Calculated properties

Within r2SCAN, a Ga atom (bonded to 4 O; 3.67 Å from the defect) at an O vacancy holding one H (charge -1; as H on metal; the missing O was bonded to 1 Ga and 2 Zn; nearest metals Zn at 1.3 Å, Zn at 1.6 Å, Ga at 1.7 Å, In at 3.1 Å and Zn at 3.5 Å) in amorphous InGaZnO4 of low density (5.24 g/cm³) (remark: not checked against measurements; a learned potential made the glass; metals trap two of the electrons, and in HSE06 such forms are almost never as stable as charge +1; without the cell's charged background, about 0.2 eV higher per unit of positive charge; with the core hole its sign may differ) is found to have an initial-state Ga 1s binding-energy shift (relative to its element's mean in the defect-free film) of -0.16 eV and an initial-state Ga 1s binding-energy shift (relative to the same atom without the defect) of 0.07 eV.